{"compound": "Ti2BN", "space_group": "#8", "method": "DFT (r2SCAN)", "magnetic moment per atom [μB per atom]": 0.00}